Calculated properties

formula  space group  system  theory  remark  result
monoclinic HgPbGe4Se4Te2  Cm  -  r2SCAN  doubtful: it includes the strain energy of another functional's geometry  E_f -0.16 eV atom⁻¹
hexagonal ZrPtGe  P63mc  -  LDA  doubtful: it includes the strain energy of another functional's geometry  E_f -1.00 eV atom⁻¹
YNi4Cu8  C2/m  neutral H interstitial, 26-atom cell, from the pure elements  OFR2  doubtful: it includes the strain energy of another functional's geometry  energy of formation 0.06 eV
monoclinic HfSe3  P21/m  Mg dopant on a Hf site, with 12.5% magnesium  r2SCAN+rVV10  doubtful: the cells may differ in a second way, such as a distortion that only some of them made, so their differences needn't come from the stated change  average of the 8 shortest interatomic distances from the doping site 2.840 Å
(010) monoclinic Sc3TeSe surface  P21/m  slab thickness = 7.8 Å  rev-vdW-DF2  -  density of states within about 0.2 eV of the Fermi energy 1.217 states/eV per atom
Fe5Si3  P63/mcm  Nb substituting for Fe (8-fold site), 1 in 20  HSE06  -  density of states within about 0.4 eV of the Fermi energy 0.247 states/eV per atom; spin polarization near the Fermi level -18.72 %; net spin magnetic moment per cell 40.2 μ_B; highest spin moment of any atom 2.660 μ_B
monoclinic BaHfP2O8  C2/m  -  HSE06  -  unit cell dimension a 8.640 Å; length of lattice vector b 5.304 Å; c lattice constant 7.913 Å
orthorhombic BaSi2  Pnma  Mn dopant on a Si site (site 2 of 3), substituted fraction x = 1/16  r2SCAN+rVV10  -  net spin magnetic moment per cell 5 μ_B; highest spin moment of any atom 4.041 μ_B